Compound & System & Theory & Remark & Cl-La distance in the product between the atoms that were meant to bond [Å] \\
\hline
LaF$_{3}$ (0001) & ligand transfer F* + AlCl(CH3)2 → Cl* + AlF(CH3)2, which hands Cl to a top La atom (originally bonded to 9 F; already with 1 Cl in place of as many F), simulation cell with a 1.33 nm² cross-section parallel to the surface & r²SCAN+rVV10 & other bonds change too; the ligand ends on another atom & 4.96 \\